DFT results

## rutile SnO2 (P42/mnm), F on O's site next to In on Sn's site, charge +1, spin 1/2, about Cs symmetry, nucleus: Sn with 5 O at 2.00 to 2.06 Å and 1 F at 2.17 Å, 3.91 Å from the atom with the most spin
PBEsol on HSE06 geometries results
remark: the isotropic part lacks core polarization
isotropic ¹¹⁹Sn hyperfine coupling constant A_iso: 18.1 MHz
A_dip(¹¹⁹Sn) (A∥ = A_iso + 2A_dip): -0.14 MHz